clean (110) surface of tungsten, surface W atom (bonded to 10 W, and to Si and I of the adsorbate; 0.1 Å above the adsorbate-free surface's top heavy atom; one of 2 alike) beside intact adsorbed SiH2I2, coverage = 0.88/nm2
functional: RPBE ΔSCF on r²SCAN+rVV10 geometries
remark: its lab check passed, but had no case like this; at best metastable, as a reacted form is lower
binding energy of the W 4f7/2 photoemission line (zero at the Fermi level, calibrated using one measured line): 31.25 eV
W 4f7/2 CLS relative to the substrate component: -0.14 eV

o-phase Hf₀.₅Zr₀.₅O₂ with W(001) top and bottom electrodes, W atom (bonded to 1 H at 1.85 Å and 10 W at 2.70 to 3.24 Å; bonded to the added H; 3.1 Å into the electrode from the electrode's outer plane that the polarization points towards) at interstitial H (3.0 Å into the electrode from the electrode's outer plane that the polarization points towards) in a stack
functional: LAK ΔSCF on r²SCAN geometries
remark: atoms' shifts narrowly missed their lab check; one small model of the interface
W 4f7/2 CEBE (zero at EF, scale calibrated to one measured line): 31.12 eV
ΔBE of W 4f (reference: mean line inside the electrode, defect absent): 0.11 eV

monoclinic HfO2(010) between W(110) electrodes with 5.6 more O per nm², W atom (bonded to 10 W at 2.59 to 3.18 Å, 1 Si at 2.68 Å and 1 Hf at 3.34 Å; bonded to the added Si; in the electrode's outer plane) at Si on Hf's site (2.0 Å into the monoclinic HfO2(010) from the electrode's outer plane) in a stack
functional: PBEsol ΔSCF on r²SCAN geometries
remark: atoms' shifts narrowly missed their lab check; one small model of the interface; includes a wider rearrangement of the stack
W 4f7/2 CEBE (zero at EF, scale calibrated to one measured line): 30.70 eV
ΔBE of W 4f (reference: mean line inside the electrode, defect absent): -0.44 eV
initial-state contribution to the W 4f core-level shift relative to the mean line position inside the electrode without the defect: -0.34 eV
ΔEB(W 4f), final-state component, with zero at the mean line inside the electrode of the defect-free stack: -0.10 eV

clean (0001) surface of cobalt, W atom (bonded to 6 F, and to Co of the surface) of intact adsorbed WF6, coverage = 1.19/nm2
functional: PBEsol ΔSCF on r²SCAN+rVV10 geometries
remark: its lab check passed, but had no case like this; partly dissociated, with a bond stretched by over 18%; its calibration, in a metal, may not carry over; about the mean of a spin-split line; less sure for a transition metal in a compound
binding energy of the W 4f7/2 photoemission line (zero at the Fermi level, calibrated using one measured line): 33.90 eV

W(110)/a-Al₂O₃/W(110) stack with 6.2 extra O atoms per nm², W atom (bonded to 1 O at 2.24 Å and 10 W at 2.65 to 3.28 Å; bonded to the added W; in the electrode's outer plane) at W on Al's site (2.4 Å into the amorphous Al2O3 from the electrode's outer plane) in a stack
functional: r²SCAN ΔSCF
remark: atoms' shifts narrowly missed their lab check; one small model of the interface; the stack has a lower, rebuilt form; includes a wider rearrangement of the stack
W 4f7/2 CEBE (zero at EF, scale calibrated to one measured line): 31.17 eV
ΔBE of W 4f (reference: mean line inside the electrode, defect absent): 0.05 eV

(111) face of TiN with NH filling all positions of the missing next nitrogen layer, W atom (in F5W; bonded to 5 F, and to N of the surface) of the adsorbed product of the step N-H* + WF6 → N-WF5* + HF, coverage = 1.08/nm2
functional: RPBE ΔSCF on r²SCAN+rVV10 geometries
remark: its lab check passed, but had no case like this; an idealized termination; its calibration, in a metal, may not carry over; the product may have lower forms; less sure for a transition metal in a compound
binding energy of the W 4f7/2 photoemission line (zero at the Fermi level, calibrated using one measured line): 34.29 eV

clean Si(100)-p(2×2) surface with asymmetric dimers, W atom (in Cl3W; bonded to 3 Cl, and to 4 Si of the surface) of reacted WCl5 (split into Cl3W (on Si) and 2 × Cl (on Si)), coverage = 0.85/nm2
functional: PBEsol ΔSCF on r²SCAN+rVV10 geometries
remark: its lab check passed, but had no case like this; its calibration, in a metal, may not carry over; other products may be lower; less sure, as electrons probably drifted into a level that the hole pulls down; about the mean of a spin-split line; less sure for a transition metal in a compound
W 4f7/2 binding energy (referenced to the vacuum level of the adsorbate-free surface, calibrated to one measured line): 37.20 eV